DFT results

Calculations on a two-dimensional (2D) nanosheet of GaTe with PBE+D3 yield an electron affinity of 3.82 eV.
Calculations on a two-dimensional (2D) nanosheet of MoSe2 (-1% equibiaxial in-plane strain) with revPBE yield an electron affinity of 3.85 eV.
With DFT (LDA), we obtain for a two-dimensional (2D) nanosheet of Bi2PbTe4 an electron affinity of 4.51 eV.
With DFT-PBEsol, we obtain for a two-dimensional (2D) nanosheet of MoS4W (uniaxial strain of +1.5% in the sheet plane, transverse to the shortest primitive vector) an electron affinity of 4.09 eV.
With DFT-PBE, we obtain for a two-dimensional (2D) nanosheet of SSeSn an electron affinity of 5.09 eV.
Calculations on a two-dimensional (2D) nanosheet of SSeSnZn (lattice fixed to that of SnCdSSe) with LAK (remark: doubtful) yield an electron affinity of 3.91 eV.
Calculations on a two-dimensional (2D) nanosheet of Ge5P6Si (+2.4% equibiaxial in-plane strain) with DFT-PBE yield an electron affinity of 4.41 eV.
Calculations on a sheet of PbO (+2% uniaxial strain along a shortest lattice vector, other dimensions held) with DFT-r2SCAN yield an electron affinity of 1.87 eV.
Calculations on a two-dimensional (2D) nanosheet of Bi5SbTe9 with HSEsol yield an electron affinity of 4.39 eV.
With DFT-PBE, we obtain for a two-dimensional (2D) nanosheet of Sb2SnTe4 an electron affinity of 4.33 eV.
With PW91, we obtain for a two-dimensional (2D) nanosheet of GeSe (+1% equibiaxial in-plane strain) an electron affinity of 3.53 eV.
Calculations on a two-dimensional (2D) nanosheet of MoS3Se3W2 (+2% equibiaxial in-plane strain) with DFT-PBE (remark: doubtful) yield an electron affinity of 4.03 eV.